compound, method, "d(Al_ads–Ti_surf), shortest [angstrom]", shortest adsorbate-surface Al-Al bond length [angstrom], "d(Cl_ads–Al_surf), shortest [angstrom]", largest Al-Cl bond length inside the adsorbate [angstrom]
AlCl2 adsorbed at the Al-terminated γ-TiAl(110) surface, rev-vdW-DF2, 2.58, 2.83, 2.66, 2.24